Simulation summary

We ran harmonic transition-state theory on RPBE//rev-vdW-DF2 on the reaction RhCp(CO)2* + O* → Rh(CO)2* + cyclo[CH(O)CHCHCHCH]* on Rh(111) precovered with 5.1 O per nm² (1.57 nm² cell) (remark: the barrier may be too low, as DFT didn't follow the whole path; DFT didn't follow the whole path; may be too fast, as any rise to the separated fragments isn't counted) and found that its log10 of the forward rate constant in site⁻¹ s⁻¹ at 200 °C and unit coverages is -12.3, its log10 of the forward rate constant in site⁻¹ s⁻¹ at 300 °C and unit coverages is -7.8 and its log10 of the forward rate constant in site⁻¹ s⁻¹ at 400 °C and unit coverages is -4.7.
When the surface reaction CF3_ads → CF2_ads + F_ads on single-crystal Ir(211) is calculated with harmonic transition-state theory on r²SCAN+rVV10//rev-vdW-DF2 (remark: the same calculation in rev-vdW-DF2 missed its lab check on barriers), the log10(k1/s⁻¹), forward step, T = 200 °C is 12.0, the log10(k1/s⁻¹), forward step, T = 300 °C is 12.1, the log10(k1/s⁻¹), forward step, T = 400 °C is 12.2 and the base-10 logarithm of the per-site reverse rate constant in s⁻¹ at 300 °C and unit coverages is 4.7.
We ran harmonic transition-state theory on RPBE//rev-vdW-DF2 on the decomposition of surface-bound HCOOH to surface-bound COOH and H on Mo(110) with 2.7 coadsorbed CH2CHCH2 per nm² (1.12 nm² cell) and found that its log10(k1/s⁻¹), forward step, T = 200 °C is 13.0, its log10(k1/s⁻¹), forward step, T = 300 °C is 13.1, its log10(k1/s⁻¹), forward step, T = 400 °C is 13.1 and its base-10 logarithm of the per-site reverse rate constant in s⁻¹ at 300 °C and unit coverages is 4.2.
We ran harmonic transition-state theory on optB88-vdW//rev-vdW-DF2 on the reaction CuCl* + Al* → AlCl* + Cu* on Al-terminated θ-CuAl2(001) precovered with 15.7 Al per nm² (1.46 nm² cell) (remark: the same calculation in rev-vdW-DF2 missed its lab check on clean surfaces' barriers; the surface itself rearranges; an adsorbed state may be short-lived; it may split as it lands; the barrier may be too low, as DFT didn't follow the whole path; only an estimate, as no saddle converged) and found that its log10 of the forward rate constant in site⁻¹ s⁻¹ at 200 °C and unit coverages is 8.4, its log10 of the forward rate constant in site⁻¹ s⁻¹ at 300 °C and unit coverages is 9.1 and its log10 of the forward rate constant in site⁻¹ s⁻¹ at 400 °C and unit coverages is 9.7.
When the reaction Al(C2H5)2(Cp)* → Al(C2H5)(Cp)* + C2H5* on Al/Ir-terminated IrAl(110) is calculated with harmonic transition-state theory on RPBE//rev-vdW-DF2, the log10(k1/s⁻¹), forward step, T = 200 °C is 9.5, the log10(k1/s⁻¹), forward step, T = 300 °C is 10.2, the log10(k1/s⁻¹), forward step, T = 400 °C is 10.7, the base-10 logarithm of the per-site reverse rate constant in s⁻¹ at 300 °C and unit coverages is 4.7 and the log10 of the reaction probability per gas-surface collision at 300 °C is -1.3.
We ran harmonic transition-state theory on optB88-vdW//rev-vdW-DF2 on the reaction CH3C(N)NCH(CH)CH2* → CH3C(N)N* + CH2CHCH* on Al/Co-terminated CoAl(110) (remark: the same calculation in rev-vdW-DF2 missed its lab check on barriers) and found that its log10(k1/s⁻¹), forward step, T = 200 °C is 7.6, its log10(k1/s⁻¹), forward step, T = 300 °C is 8.6, its log10(k1/s⁻¹), forward step, T = 400 °C is 9.3 and its base-10 logarithm of the per-site reverse rate constant in s⁻¹ at 300 °C and unit coverages is 3.7.
When the reaction CH2CCH* + O* → CHCCH* + OH* on Ru(10-11) is calculated with harmonic transition-state theory on r²SCAN+rVV10//rev-vdW-DF2 (remark: the same calculation in rev-vdW-DF2 missed its lab check on barriers), the log10 of the forward rate constant in site⁻¹ s⁻¹ at 200 °C and unit coverages is -2.0, the log10 of the forward rate constant in site⁻¹ s⁻¹ at 300 °C and unit coverages is 0.7, the log10 of the forward rate constant in site⁻¹ s⁻¹ at 400 °C and unit coverages is 2.6 and the base-10 logarithm of the per-site reverse rate constant in s⁻¹ at 300 °C and unit coverages is 1.0.
When cleavage of fluorine from surface-bound SiFCH3, with SiCH3 and F both staying adsorbed, on tetragonal MoSi2(112) terminated by silicon is calculated with harmonic transition-state theory on RPBE//rev-vdW-DF2, the log10(k1/s⁻¹), forward step, T = 200 °C is 5.4, the log10(k1/s⁻¹), forward step, T = 300 °C is 6.7 and the log10(k1/s⁻¹), forward step, T = 400 °C is 7.6.
When the elementary step Me-amd_ads + CH3OH_ads → HMe-amd_ads + CH3O_ads on the (111) facet of Ni (HMe-amd: N,N'-dimethylacetamidine, Me-amd: N,N'-dimethylacetamidinate) is calculated with harmonic transition-state theory on r²SCAN+rVV10//rev-vdW-DF2 (remark: the same calculation in rev-vdW-DF2 missed its lab check on barriers), the log10 of the forward rate constant in site⁻¹ s⁻¹ at 200 °C and unit coverages is 8.6, the log10 of the forward rate constant in site⁻¹ s⁻¹ at 300 °C and unit coverages is 8.9, the log10 of the forward rate constant in site⁻¹ s⁻¹ at 400 °C and unit coverages is 9.2 and the base-10 logarithm of the per-site reverse rate constant in s⁻¹ at 300 °C and unit coverages is 8.2.
When cleavage of hydrogen from surface-bound N(CH3)2, with CH3NCH2 and H both staying adsorbed, on tetragonal WSi2(112) terminated by silicon is calculated with harmonic transition-state theory on r²SCAN+rVV10//rev-vdW-DF2 (remark: the same calculation in rev-vdW-DF2 missed its lab check on barriers), the log10(k1/s⁻¹), forward step, T = 200 °C is 0.9, the log10(k1/s⁻¹), forward step, T = 300 °C is 2.9 and the log10(k1/s⁻¹), forward step, T = 400 °C is 4.3.
When the surface reaction CH3CH(CH2)OH_ads → CH3C(CH2)OH_ads + H_ads on single-crystal Cu(111) is calculated with harmonic transition-state theory on optB88-vdW//rev-vdW-DF2 (remark: the same calculation in rev-vdW-DF2 missed its lab check on barriers), the log10(k1/s⁻¹), forward step, T = 200 °C is 5.4, the log10(k1/s⁻¹), forward step, T = 300 °C is 6.9, the log10(k1/s⁻¹), forward step, T = 400 °C is 7.9 and the base-10 logarithm of the per-site reverse rate constant in s⁻¹ at 300 °C and unit coverages is 4.4.
When splitting of surface-bound SiCl2OC(CH3)(CHC(CH3)(O)) into acac* and SiCl2* on the Co/Si-terminated (100) facet of CoSi (acac: acetylacetonate) is calculated with harmonic transition-state theory on RPBE//rev-vdW-DF2, the log10(k1/s⁻¹), forward step, T = 200 °C is 5.8, the log10(k1/s⁻¹), forward step, T = 300 °C is 7.1, the log10(k1/s⁻¹), forward step, T = 400 °C is 8.0 and the base-10 logarithm of the per-site reverse rate constant in s⁻¹ at 300 °C and unit coverages is 12.3.